Computed values

Q: What does LAK on r²SCAN geometries give for an O atom (bonded to 1 In and 2 Zn; 3.48 Å from the defect) at interstitial H (charge +1; as a hydroxyl; nearest metals In at 2.6 Å, In at 2.6 Å, In at 3.0 Å, Ga at 3.0 Å and Zn at 3.3 Å) in a-InGaZnO4 (low density, 4.75 g/cc) (remark: such values missed their lab check; a learned potential made the glass)?
A: The quadrupole coupling C_Q of ¹⁷O is -3.18 MHz.

Q: What does HSE06 on r²SCAN geometries give for an O atom (bonded to 1 In, 1 Ga and 2 Zn; to 2 In and 2 Zn without the defect; 2.65 Å from the defect) at an O vacancy (charge +2; the missing O was bonded to 1 In, 1 Ga and 1 Zn; nearest metals Zn at 2.2 Å, In at 2.2 Å, Ga at 2.3 Å, Zn at 3.3 Å and In at 3.4 Å) in amorphous In-Ga-Zn oxide (In:Ga:Zn = 4:2:3) (remark: such values missed their lab check; a learned potential made the glass)?
A: The quadrupole coupling C_Q of ¹⁷O is 2.68 MHz.